Calculated properties

Calculations on Ba1 F6 Pb1 Sr1 (Imm2) with r2SCAN yield an average distance from Sr to its 8 nearest neighbors of 2.534 Å.